Simulation summary

ScGa on 3C-SiC(001)
functional: r²SCAN with HSE06 band edges
remark: this method failed its lab check
electron barrier: 0.25 eV
hole barrier: 1.97 eV

ScAu/O-terminated diamond(110)
functional: r²SCAN with HSE06 band edges
remark: this method failed its lab check
electron barrier: 4.28 eV
hole barrier: 1.02 eV